DFT results

With optB88-vdW on rev-vdW-DF2 geometries, we obtain for an ordered monolayer of the amine C10H6F17N (R-NH2 → RNH2*, R = 1H,1H,2H,2H-perfluorodecyl) on HfO2(-111) (monoclinic, clean surface) (Γ = 2.29 molecules nm⁻², 1/cell) (remark: not checked against measurements) an average reaction energy per adsorbate (uncoated surface and gas as reference, negative = favourable) of -2.63 eV.
Calculations on an ordered monolayer of the thiol C7H8S (R-SH → RS* + ½ H2, R = benzyl) on bare W(110) substrate (Γ = 4.72 molecules nm⁻², 2/cell) with optB88-vdW on rev-vdW-DF2 geometries (remark: not checked against measurements) yield an average reaction energy per adsorbate (uncoated surface and gas as reference, negative = favourable) of -2.88 eV.
Calculations on an ordered monolayer of the carboxylic acid C5H10O2 (R-COOH → RCOO* + ½ H2, R = butyl) on bare Cu(100) (5.26 molecules per nm², 2 per cell) with BEEF-vdW on rev-vdW-DF2 geometries (remark: not checked against measurements) yield an average reaction energy per adsorbate (uncoated surface and gas as reference, negative = favourable) of -0.81 eV and a work function of the surface without the monolayer of 4.74 eV.
With rev-vdW-DF2, we obtain for an ordered monolayer of the alcohol C18H38O (R-OH → RO* + H*, R = octadecyl, H* on a surface anion) on pristine α-Al2O3(0001) (Γ = 3.41 molecules nm⁻², 2/cell) (remark: not checked against measurements) an average reaction energy per adsorbate (uncoated surface and gas as reference, negative = favourable) of -3.15 eV and a reaction energy per unit area relative to the uncoated surface and gas-phase molecules (negative = favorable) of -10.7 eV/nm².